Computed values

bismuth(III) telluride (Bi2Te3) (space group R-3m), +1.5% equibiaxial strain in (0001), other strain components zero by MS2 -> calculated smallest direct gap 0.240 eV [lab value: unstrained Bi2Te3 (R-3m): smallest direct gap = 0.18 eV]
InAg3O2 (space group Cmce) by GGA-PBEsol -> density of states within about 0.4 eV of the Fermi level 0.120 states/eV per atom
ordered Hf0.25Zr0.75Se2 (space group P-3m1), (0001)-plane biaxial strain: +1.5% by GFN1-xTB (tight binding) (remark: doubtful: it relaxed to a cell whose proportions differ from the given one's by over 8%) -> energy relative to the unstrained cell 3.282 meV/atom, mean in-plane stress, positive in tension 1.369 GPa
TaNbC2 (space group Pmm2) by DFT-LDA -> volume 11.1 Å³ per atom